Simulation summary

## hexagonal magnesium sulfide (MgS) (P6_3mc)
r2SCAN meta-GGA results
static relative permittivity: 6.3
measured: MgS (rock salt, Fm-3m): static permittivity = 11

## orthorhombic CaCo2O4 (Pnma), uniaxial strain ε = -0.5% along [100]
r2SCAN meta-GGA results
electron band mass: 1.85 m0

## orthorhombic GeNiPtSi (Pmn2_1)
SevenNet-0 (machine-learned potential) results
B0: 141 GPa

## rhombohedral KLiO6Ta2 (R3), P = 9 GPa
HSE06@PBE results
theoretical min. direct gap: 4.864 eV

## spinel cadmium gallate, -1% (001) biaxial strain
DFT (PBEsol) results
remark: without LO-TO splitting
highest phonon wavenumber at q = 0 (without LO–TO splitting): 698 1/cm

## rhombohedral MgO2Zn (R-3m), uniaxial strain ε = -1.6% along [1-100]
rigid-ion Morse (force field) results
volume: 9.2 A^3/atom

## orthorhombic O6Pb2ScTa (Amm2)
SevenNet-l3i5 (machine-learned potential) results
volume: 14.2 A^3/atom

## orthorhombic Cu3PSb (Pmm2), in the Cu3PAs lattice
PBE+D3(BJ) results
D(E) averaged from about 0.2 eV below to about 0.2 eV above EF: 0.439 states/eV per atom

## lead(II) oxide (PbO), 2D sheet
HSE06 hybrid DFT results
theoretical energy gap: 3.52 eV

## rhombohedral AlGa7N2P6 (R3m)
GFN1-xTB (tight binding) results
volume: 20.1 A^3/atom

## rhombohedral CuO6Sn2Zn (R3), P = 8 GPa
HSE06 hybrid DFT results
net spin moment: 0.10 μ_B/atom

## TaNbP2 (P-6m2), at 16 GPa
r2SCAN meta-GGA results
volume: 14.8 A^3/atom

## Mn2NiCu (R3m)
PET-OMat-S (machine-learned potential) results
heat of formation: 0.05 eV atom⁻¹

## ZrGeSi (F222)
DFT (PBE) results
D(E) averaged from about 0.2 eV below to about 0.2 eV above EF: 0.334 states/eV per atom

## orthorhombic Cu3Ni3Sn2 (Pmm2), +0.5% (001) biaxial strain
DFT (PBE) results
unit-cell parameter a: 4.330 angstrom
length of lattice vector b: 5.457 angstrom
lattice constant c: 4.650 angstrom
mass density: 9.132 g/cm³
average nearest-neighbour interatomic distance: 2.613 angstrom
shortest center-to-vertex distance in the Cu coordination polyhedron: 2.552 angstrom

## Co3Ag (Pmmm), +3% biaxial strain in the (001) plane
DFT (PBEsol) results
unit-cell parameter a: 2.675 angstrom
length of lattice vector b: 3.565 angstrom
lattice constant c: 5.217 angstrom
mass density: 9.499 g/cm³
average nearest-neighbour interatomic distance: 2.403 angstrom
shortest center-to-vertex distance in the Ag coordination polyhedron: 2.608 angstrom

## HfSSe, 2D sheet
HSE06 hybrid DFT results
ionization potential: 6.21 eV

## monoclinic AlCuF8K4 (C2/m), -1% (001) biaxial strain
DFT (PBEsol) results
E_strained − E_unstrained: 1.141 meV atom⁻¹
average of the two in-plane principal stresses (tension taken as positive): -0.912 GPa

## monoclinic Co8IrTa2Zr (Cm)
PET-OMat-S (machine-learned potential) results
remark: without LO-TO splitting
highest phonon wavenumber at q = 0 (without LO–TO splitting): 266 1/cm

## rhombohedral Cl12Cs4HfSn (R-3m)
PET-OMat-S (machine-learned potential) results
elastic constant C44: 3.82 GPa

## orthorhombic niobium pentoxide (Nb2O5) (Cmmm), uniaxial strain ε = +2% along [001]
DFT (PBEsol) results
largest Nb–ligand distance in the first coordination shell: 2.208 angstrom
average strain perpendicular to the loading direction: -0.139 %

## VMoO5 (I4mm)
DFT (PBEsol) results
remark: doubtful: it includes the strain energy of another functional's geometry
heat of formation: -2.07 eV atom⁻¹

## TiZrS4 (P-6m2)
PBE+rVV10L results
remark: doubtful
D(E) averaged from about 0.2 eV below to about 0.2 eV above EF: 0.307 states/eV per atom

## NaAlSi (P4/nmm), +2.25% biaxial strain in the (001) plane, other dimensions held
DFT-LDA results
lowest ω_opt(Γ) (< 0 if imaginary): 113.6 1/cm